Calculated properties

* Mn1 O8 P2 Ra1 (space group C2/m, #12): r²SCAN+U formation energy -2.61 eV/atom
* C14H9Cl2NO (space group P21): r²SCAN+rVV10 mh* (12° from a) 43 m_0